Formula	Symmetry	Case	Functional	Result
LuCoGe	Pnma, #62	-	r2SCAN meta-GGA	per-atom electron population of the occupied Ge(4s) states 1.3; germanium 4s band centre (filled states only, Fermi level at zero) -9.29 eV; per-atom electron population of the occupied Ge(4p) states 3.2; germanium 4p band centre (filled states only, Fermi level at zero) -3.24 eV
CrCu5Ga2	P4/mmm, #123	-	r2SCAN meta-GGA	product of resistivity and electron mean free path along the least favourable axis 17.2 ×10⁻¹⁶ Ω m²
K3TlMn2Br9	P-3m1, #164	-	r²SCAN+U+rVV10	ΔE_f -1.4 eV atom⁻¹
Cs3Tl(SO4)2	P-3m1	-	r2SCAN meta-GGA	V_zz(Tl) 2.04 ×10²¹ V/m²; EFG asymmetry parameter η at the Tl site 0.00; V_zz(S) -1.30 ×10²¹ V/m²; EFG asymmetry parameter η at the S site 0.00; S quadrupolar coupling magnitude 2.19 MHz; highest S NQR frequency 1.09 MHz
LuMg2Cr3S8	R-3m	-	r2SCAN meta-GGA	in-plane (ab) hole effective mass 3.1 m₀; m_h* (∥ c) 3.9 m₀
thulium stannate (Tm2Sn2O7)	Fd-3m, #227	-	r2SCAN meta-GGA	bulk-to-shear modulus ratio 1.81; speed of sound (longitudinal) 6.34 km/s; shear wave velocity 3.57 km/s; average sound velocity 3.98 km/s; θ_Debye 511 K; κ_min 1.4 W m-1 K-1
Tl2HgBr8	C2/m	-	r²SCAN with spin–orbit coupling	SOC-induced valence-band spin splitting 0.00 meV; α (VB spin splitting) 0.00 eV Å; CB spin splitting 0.00 meV; spin-splitting parameter α of the conduction band 0.00 eV Å
PrMgSn	Pnma, #62	-	r2SCAN meta-GGA	Pr 5d PDOS at E_F (states/eV/Pr atom) 0.96; Sn 5s PDOS at E_F (states/eV/Sn atom) 0.012; Sn 5p PDOS at E_F (states/eV/Sn atom) 0.14
CsSbO2	C2/c	121Sb Mössbauer spectrum	r2SCAN meta-GGA	δ(Sb) relative to InSb -0.79 mm/s; Sb Mössbauer quadrupole coupling constant e²qQ 16.50 mm/s; V_zz(Sb) -37.6 ×10²¹ V/m²; EFG asymmetry parameter η at the Sb site 0.57
Tl3SrCd2F9	P-3m1, #164	-	r2SCAN meta-GGA	in-plane (ab) hole effective mass 3.5 m₀; m_h* (∥ c) 9.1 m₀
AgPdO2	I4122, #98	-	r2SCAN meta-GGA	V_zz(Ag) -6.31 ×10²¹ V/m²; EFG asymmetry parameter η at the Ag site 0.89; V_zz(O) 3.35 ×10²¹ V/m²; EFG asymmetry parameter η at the O site 0.57; O quadrupolar coupling magnitude 2.07 MHz; highest O NQR frequency 0.588 MHz
SrRhGe3	I4mm, #107	-	r2SCAN meta-GGA	hyperbolic spectral bandwidth Δ(ħω) 0.00 eV; mean interband ε″ (800–2500 nm) 47